First-principles data

r2SCAN meta-GGA predicts that the (10-11) surface of YbNi3 [R-3m] (ending in Yb over Ni and, on the other side, ending in Ni over Yb) has a γ_avg of 1.77 J/m2 and a mean surface stress (f_xx + f_yy)/2 (tension positive) of 2.2 N/m.
HSE06 hybrid DFT predicts that an arsenic-for-tellurium substitution (As_Te) in cadmium telluride (remark: shallow levels aren't counted) has a lowest stable charge state of -1 e.
r2SCAN+rVV10 predicts that the (110) surface of In8As7P [F-43m] (ending in In4As4 over In4As3P, from the bulk band edges) has a valence band maximum below the vacuum level of 5.12 eV.
HSE06 hybrid DFT gives a silver-for-hafnium substitution (Ag_Hf) in polar orthorhombic hafnia [Pca2_1] a triple acceptor level (3−/2−) above E_v of 2.85 eV and a triple acceptor level (3−/2−) below E_c of 3.23 eV.
r2SCAN meta-GGA predicts that the (10-13) surface plane of TbPt2Sn [P6_3/mmc] (Sn-terminated, with TbPt2 beneath) has a work function of 3.94 eV.
r2SCAN meta-GGA predicts that the (001) surface plane of La2RuRh3As4 [P-4m2] (As-terminated, with RuRh beneath) has a work function of 4.61 eV.
r2SCAN+rVV10 predicts that the (101) surface plane of Ga2TeSe4 [I4/m] (Se-terminated, with Ga beneath) has a surface energy of 0.48 J/m2.
r2SCAN+rVV10 with HSE06 band edges predicts that an antimony-site vacancy (V_Sb) in Sb3AsSe6 [P2_1/m] (site 2e at 0.43 0.25 0.86, in the growth that favours it most) has a defect formation energy at mid-gap of -0.12 eV.
r2SCAN with HSE06 band edges predicts that a cerium-for-zinc substitution (Ce_Zn) in BeZnSi2P4 [I-4] has an unpaired electron count at charge +2 of 0.00, an unpaired electron count at charge +1 of 1 and an unpaired electron count at charge 0 of 2.
PBE0 gives an oxygen-site vacancy complexed with a silicon-for-gallium substitution (V_O–Si_Ga) in monoclinic gallium(III) oxide (remark: Si_Ga–v_O(+3) has rearranged away from the named sites) an association energy (> 0 is attractive) for Si_Ga⁺ + V_O²⁺ ⇌ (Si_Ga-V_O)³⁺ of -0.53 eV.
r2SCAN with HSE06 band edges predicts that a lithium-for-calcium substitution (Li_Ca) in ekanite (Ca2ThSi8O20) (in the growth that favours it most) (remark: further charges may be stable) has a formation energy in the 0 charge state with the Fermi level at the valence band maximum of 1.74 eV and a formation energy in the -1 charge state with the Fermi level at the valence band maximum of 3.82 eV.
r2SCAN meta-GGA predicts that interstitial chromium diffusion in diamond-cubic carbon (charge state 0) (remark: At the highest saddle the closed shell isn't the lowest electronic state) has a barrier to long-range migration in 3D of 3.28 eV.